Calculated properties

MS2 gives WRu₂Ir (P4/mmm) a N(E) within ~0.2 eV of EF of 0.636 states/eV per atom and an average Fermi velocity of 4.961 10⁵ m/s.
HISS gives VTiSiC₃ (P3m1) a volume of 11 Å³ per atom.
PBEsol gives Cd₂SnSiAs₄ (I4̄2m) (+3.6% axial strain in the [100] direction) a volume of 26 Å³ per atom.
PET-MAD-S 1.6 (machine-learned potential) gives FrCsAt2 (P4/mmm) a lowest optical phonon frequency at Γ (imaginary shown as negative) of 26.06 cm^-1.
r2SCAN predicts that Y₂PdZnO₆ (R3̄) has a ΘD (elastic) of 389.6 K.
PBEsol predicts that TaNiPtZn (F222) has a N(E) within ~0.4 eV of EF of 0.733 states/eV per atom and a maximum phonon frequency at Γ (simulation cell) of 231.1 cm^-1.
SevenNet-0+D3(BJ) (machine-learned potential) gives In₇PAs₆ (R3m) a lowest optical phonon frequency at Γ (imaginary shown as negative) of 22.64 cm^-1.
EAM (force field) gives TiNiPd₂ (P4/mmm) (at a pressure of 9 GPa) (remark: without LO-TO splitting) a top zone-centre optical mode of 309 cm^-1.
TASK gives Zn₂Ge₂PAs₃ (C2) a hole effective mass (harmonic mean over directions) of 0.178 m0.
PBEsol predicts that Ba₂RuSnO₆ (P4/mmm) (remark: doubtful) has a spin polarization near the Fermi level of 6.28 % and a highest spin moment of any atom of 0.204 μB.
LDA predicts that BaMoO₄ (Cmcm) (remark: doubtful) has a hole effective mass (harmonic mean over directions) of 5.834 m0.
EAM (force field) predicts that Ti₂Co₂Cu (Immm) has a lowest optical phonon frequency at Γ (imaginary shown as negative) of -65.22 cm^-1.
SevenNet-0+D3(BJ) (machine-learned potential) gives stannite Ag₂CdSnS₄ a volume of 24 Å³ per atom.
SOGGA gives half-Heusler NaCdAs a formation enthalpy of -0.3 eV per atom.
PET-OMAD-S+D3(BJ) (machine-learned potential) predicts that Al2S3 (Cc) has a maximum phonon frequency at Γ (simulation cell) of 506.6 cm^-1.
PBEsol+D3(BJ) gives IO₂F (Cc) (biaxially strained by +3% in the (010) plane) (remark: doubtful: it relaxed to a cell whose proportions differ from the given one's by over 8%) a theoretical band gap of 1.9 eV.
CHGNet 0.3.0 (machine-learned potential) predicts that geikielite (MgTiO3) (R-3) (-3.6% uniaxial strain along [1-100], other dimensions held) has an energy difference ΔE with respect to the unstrained lattice of 11.40 meV atom⁻¹ and a σ_uniaxial (tensile > 0) of -9.938 GPa.
PBEsol+DMFT gives PdFeOTe (P4/nmm) (-1.5% [110] uniaxial strain, lateral dimensions fixed) a maximum dynamically screened moment of a d shell in the paramagnetic state of 3.028 μB and a maximum equal-time d-shell moment of 3.186 μB.
PBEsol gives GeZrSnO6 (Cm) an electron effective mass m* of 0.39 m0.
PBEsol predicts that Cs₄SeTe (P4/mmm) (remark: doubtful) has a hole effective mass (harmonic mean over directions) of 1.899 m0.
HISS predicts that La₂CuAuZn₄Sn₂ (Amm2) has a theoretical band gap of 0.0 eV.
PBEsol predicts that wurtzite MgSe (P6₃mc) (biaxially strained by +0.75% in the (112̄0) plane) has a static k value of 7.
HSEsol gives InAl3SbAs3 (Pm) a theoretical band gap of 1.3 eV.
vdW-DF2 gives MgZn₃Se₂Te₂ (P3m1) (biaxially strained by -3.6% in the (0001) plane) (remark: without LO-TO splitting) a top zone-centre optical mode of 290 cm^-1.